Computed values

Task: estimate the r2SCAN+D4 result for Au3TeBr (R3m).
Answer: calculated energy gap 2.02 eV

Task: estimate the HSE06 result for BaHg2P2 (I4_1/amd).
Answer: calculated energy gap 1.20 eV

In experiments on AgBr (Fm-3m), the band gap is 2.8 eV (probably from optical gap).
Q: What does HSE06 give for AgBr (C2/m)?
A: The calculated energy gap is 2.48 eV.

Q: What does HSE06 give for SrGeN2 (I-42d)?
A: The calculated energy gap is 3.99 eV.

Q: What does r2SCAN give for K2SrOs2O7 (I4/mmm)?
A: The calculated energy gap is 0.69 eV.

Q: What does HSE06 give for KCu3O2 (P-3m1)?
A: The calculated energy gap is 2.70 eV.

Q: What does HSE06 give for RbK2Mo3As3 (P2_1/m)?
A: The calculated energy gap is 0.27 eV.

Q: What does HSE06 give for PbHg2I6 (C2/m)?
A: The calculated energy gap is 2.19 eV.

Task: estimate the HSE06 result for HgVO3 (P-1).
Answer: calculated energy gap 2.74 eV

Q: What does r2SCAN give for LiSbO3 (C2/c)?
A: The calculated energy gap is 3.53 eV.

Q: What does PBE give for ZrIrSn (P-62c)?
A: The calculated energy gap is 0.00 eV.

Q: What does HSE06 give for SrBe2P2 (P-3m1)?
A: The calculated energy gap is 1.22 eV.

Task: estimate the HSE06 result for GeAs2Te4 (R-3m).
Answer: calculated energy gap 0.57 eV

Task: estimate the HSE06 result for BeGa2O4 (Pm).
Answer: calculated energy gap 4.23 eV

Q: What does HSE06 give for Hg3(HF2)F (C2/m)?
A: The calculated energy gap is 1.63 eV.

Task: estimate the HSE06 result for Cs2AgAuCl6 (P2_1).
Answer: calculated energy gap 1.40 eV

Task: estimate the PBE result for Li3(SO4)Br (R3m).
Answer: calculated energy gap 5.76 eV

Q: What does r2SCAN give for CaV2O5 (C2/c)?
A: The calculated energy gap is 0.00 eV.

Task: estimate the HSE06 result for GaPN2 (I-42d).
Answer: calculated energy gap 1.57 eV

Q: What does r2SCANh give for Mg2ZnBe2Se5 (C2)?
A: The calculated energy gap is 3.92 eV.

Q: What does HSE06 give for elpasolite Rb2NaYF6?
A: The calculated energy gap is 8.70 eV.

Q: What does r2SCAN+rVV10 give for CuRhNb2O8 (Imm2)?
A: The calculated energy gap is 0.00 eV.

As measured, PbF2 (CaF2 type, Fm-3m) has a band gap of 5.0 eV (approximate).
Task: estimate the G0W0 with spin-orbit coupling result for PbF2 (P-62c).
Answer: calculated energy gap 5.96 eV

In the lab, LiF (NaCl structure, Fm-3m) shows a band gap of 13.6 eV.
Task: estimate the r2SCAN result for LiF (P6_3/mmc).
Answer: calculated energy gap 10.18 eV